First-principles data

Calculations on Zr3TaN4 [R-3m] with r²SCAN yield a shear modulus G of 161 GPa and a Young's modulus of elasticity of 406 GPa. Calculations on Dy2MgCo2 [Immm, no. 71] with r²SCAN (remark: 4f moments left out) yield a magnetic moment per atom of 0.00 μB per atom.